Calculated properties

| Formula | Symmetry | System | Method | Remark | Result |
|---|---|---|---|---|---|
| Sc$_{3}$CdN | Pm-3m | - | r2SCAN meta-GGA | without LO-TO splitting | maximum zone-center phonon frequency (no LO-TO splitting) 436 cm^-1 |
| Ba2Cd2Au4LiZn | C222 | - | OFR2 | doubtful: it includes the strain energy of another functional's geometry | E$_{f}$ -0.53 eV per atom |
| NbW2Au3 | P4/mmm | - | r2SCAN+SOC | - | mean density of states in a window of roughly ±0.2 eV centred on E$_{F}$ 0.796 states/eV per atom |
| GaPd$_{2}$La | P6$_{3}$/mmc | - | r2SCAN meta-GGA | - | mean density of states in a window of roughly ±0.2 eV centred on E$_{F}$ 0.502 states/eV per atom |
| Cd$_{3}$Mg$_{2}$S$_{2}$Te$_{3}$ | Imm2 | - | DFT (PBEsol) | - | m$_{h}$* (harmonic average over directions) 0.490 m_e; Hill-averaged shear modulus G$_{H}$ 14.41 GPa; Hill Young's modulus E$_{H}$ 39.05 GPa; ν$_{H}$ 0.355; polycrystalline longitudinal sound velocity 3.695 km s⁻¹ |
| Be2Zn2Se3Te | R3m | - | sX-LDA | - | calculated minimum direct energy gap 1.698 eV |
| Y4Hf3ZrAs4 | C2/m | - | PET-OMat-S (machine-learned potential) | - | mean atomic volume 22.1 Å3/atom |
| Zn$_{2}$CdSSe$_{2}$ | Cm | - | rev-vdW-DF2 | - | m$_{h}$* (harmonic average over directions) 0.218 m_e |
| Zn$_{2}$Ru$_{4}$TiGe | P4/mmm | - | optB88-vdW | - | mean density of states in a window of roughly ±0.2 eV centred on E$_{F}$ 0.946 states/eV per atom |
| MnPtSe$_{4}$ | P2/m | - | rVV10 | not the ground state | E$_{f}$ -0.37 eV per atom |
| ullmannite-type IrSbSe | - | - | PET-OMAD-S (machine-learned potential) | without LO-TO splitting | maximum zone-center phonon frequency (no LO-TO splitting) 233 cm^-1 |
| Nb$_{2}$Zr$_{3}$TiN$_{6}$ | P-6m2 | - | PET-MAD-S 1.6 (machine-learned potential) | - | compression modulus 241 GPa |
| NaBTiO$_{4}$ | I-4 | - | DD-r2SCANH | - | calculated minimum direct energy gap 7.586 eV |
| NiHf$_{6}$Ge$_{2}$ | P-62m | - | PET-OMat-S (machine-learned potential) | without LO-TO splitting | maximum zone-center phonon frequency (no LO-TO splitting) 221 cm^-1 |
| Ru$_{5}$V$_{2}$W | Fmm2 | - | DFT (PBEsol) | - | mean atomic volume 13.6 Å3/atom |
| Cs2ZnCl2F3 | Cmmm | - | HSE03 | - | mean density of states in a window of roughly ±0.4 eV centred on E$_{F}$ 0.331 states/eV per atom; highest Gamma-point phonon wavenumber of the calculated cell 480.4 cm^-1 |
| PdCuSc$_{2}$ | Fm-3m | - | DFT-LDA | - | mean atomic volume 16.4 Å3/atom |
| CaZnSn | C2/m | - | PET-MAD-S 1.6 (machine-learned potential) | - | compression modulus 48 GPa |
| AlPtMoW | F-43m | - | HSE06 hybrid DFT | - | lowest ω$_{opt}$(Γ) (< 0 if imaginary) 129.9 cm^-1 |
| Ti2Ru3Ni | R-3m | - | DFT (PBEsol) | - | E$_{f}$ -0.22 eV per atom |
| CuAuAgPSe$_{4}$ | I-4 | - | HSE06 hybrid DFT | - | calculated bandgap 1.02 eV |
| AlZnNi$_{3}$Ca | P2/m | ε_[100] = -1%, uniaxial | BEEF-vdW | - | mean atomic volume 15.4 Å3/atom |
| ZnV2O6 | Amm2 | -1% biaxial strain in the (001) plane | DFT (PBEsol) | - | lowest ω$_{opt}$(Γ) (< 0 if imaginary) 47.52 cm^-1; mean clamped-ion dielectric constant 4.138; directionally averaged long-wavelength refractive index 2.034 |
| CaK$_{2}$H$_{3}$F | Immm | biaxial ε$_{∥}$ = -0.5%, (001) plane | DD-r2SCANH | - | calculated minimum direct energy gap 6.496 eV |